Computed values

interstitial H near the SiO₂/Si₀.₇₅Ge₀.₂₅(110) interface, with the Si₀.₇₅Ge₀.₂₅ strained to Si, 9.5 Å into Si₀.₇₅Ge₀.₂₅ from interface 2, Si coordination 2 (charge +1) and 1 (charge -1)
functional: HISS
remark: one site in one model; shallow levels aren't counted
stable charge state at the VBM of Si₀.₇₅Ge₀.₂₅: 1 e
equilibrium charge state with E_F at the conduction band edge of Si₀.₇₅Ge₀.₂₅: -1 e

Pt_Si near the interface of HfO₂/SiO₂ on Si₀.₇₅Ge₀.₂₅(001) strained to Si, d = 3.1 Å into Si₀.₇₅Ge₀.₂₅, measured from interface 1 (SiO₂ on the upper (001) face of Si₀.₇₅Ge₀.₂₅)
functional: TASK
remark: one site in one model; shallow levels aren't counted
stable charge state at the VBM of Si₀.₇₅Ge₀.₂₅: 0.00 e
equilibrium charge state with E_F at the conduction band edge of Si₀.₇₅Ge₀.₂₅: -2 e